Calculated properties

[a mean-field microkinetic model on r2SCAN+rVV10//rev-vdW-DF2 (worse than guessing on published processes)] thermal ALD of Mo on Mo(111) using MoO2(acac)2 followed by Si2H6, doses: 10 Pa for 2 s then 100 Pa for 10 s, with 5 s purges, acac: acetylacetonate (remark: this model missed its lab check; the precursor already loosens a ligand as it lands; the model has no sink for the precursor's carbon, so any that stays limits growth; no growth of Mo, with solid SiO2 favoured; that may be false, as this functional puts deposition too far uphill): net GPC (Mo, 100 °C) = 0.00 atoms/nm², net GPC (Mo, 200 °C) = 0.00 atoms/nm², net GPC (Mo, 300 °C) = 0.012 atoms/nm²